With r²SCAN, we obtain for Cd3SeTe2 [#156] (P3m1 order with 17% unlike pairs) a calculated band gap of 0.84 eV. Calculations on InAlAsP [Pmm2] with PET-OMAD-S (machine-learned potential) yield a volume of 24.0 Å³/atom. With LDA, we obtain for hexagonal close-packed Mg a density of states within about 0.2 eV of the Fermi level of 0.381 states/eV per atom and a mean Fermi velocity of 10.15 10⁵ m/s. With HSE06@PBE, we obtain for Ga2InN3 [#156] a calculated smallest direct gap of 1.404 eV. Calculations on Bi2MnEu [#129] (on the lattice of CaMnBi2) with PBEsol yield a calculated band gap of 0.00 eV. With TASK, we obtain for TlLuPI [#160] (-3.6% biaxial strain in the (0001) plane, other dimensions held) a calculated band gap of 2.49 eV. Calculations on a sheet of WMoSeS2Te with PBEsol yield a calculated band gap of 1.45 eV. With r²SCAN, we obtain for Ni2Ga2N [P4/mmm] (on the lattice of Ni2Fe2N) a calculated band gap of 0.00 eV.